{"compound": "zinc cobalt bromide Zn₃CoBr₈", "system": "nanosheet", "method": "DFT (PBEsol)", "remark": "doubtful: the cell and its end members may not have kept one structure", "ΔE_mix vs. isostructural 2D CoBr₂ and 2D ZnBr₂ [meV atom⁻¹]": 3.003}
{"compound": "ZnCo3Br8", "system": "sheet", "method": "DFT (LDA)", "remark": "doubtful: it includes the strain energy of another functional's geometry", "ΔE_mix vs. isostructural 2D CoBr₂ and 2D ZnBr₂ [meV atom⁻¹]": -1.661}